We ran HISS on O-site F in amorphous In-Ga mixed oxide ([In]:[Ga] = 1:2) (in place of an O atom that was bonded to two Ga (1.89, 2.10 Å) and two In (2.21, 2.24 Å)) (remark: a learned potential made the glass; not checked against measurements; one site in one model; may include the glass's own relaxation) and found that its Fermi level, counted upwards from the conduction band minimum, at which the ion takes two electrons and parts into a neutral O vacancy and a distant ion (charge +1) is 0.23 eV. When substitutional Cl at the O site in a-InGaZnO with In:Ga:Zn = 1:2:1 (site: O, original neighbors: Ga 1.95 Å, Ga 1.98 Å, Zn 2.03 Å, In 2.16 Å) is calculated with DD-PBE0 (remark: a learned potential made the glass; not checked against measurements; one site in one model; may include the glass's own relaxation), the Fermi level, counted upwards from the conduction band minimum, at which the ion takes two electrons and parts into a neutral O vacancy and a distant ion (charge +1) is 0.06 eV. We ran r²SCAN on substitutional F at the O site in amorphous InGaZnO4 quenched at 270 K/ps (original local environment of the O site: 1 Ga at 1.84 Å, 2 Zn at 1.98 and 2.15 Å, 1 In at 2.20 Å) (remark: a learned potential made the glass; not checked against measurements; one site in one model) and found that its Fermi level, counted upwards from the conduction band minimum, at which the ion takes two electrons and parts into a neutral O vacancy and a distant ion (charge +1) is 0.63 eV. We ran DD-PBE0 on O-site F in amorphous Ga-Zn mixed oxide ([Ga]:[Zn] = 5:1) (O site originally coordinated by two Ga at 1.81 and 1.84 Å and one Zn at 2.08 Å) (remark: a learned potential made the glass; not checked against measurements; one site in one model) and found that its Fermi level, counted upwards from the conduction band minimum, at which the ion takes two electrons and parts into a neutral O vacancy and a distant ion (charge +1) is -0.84 eV.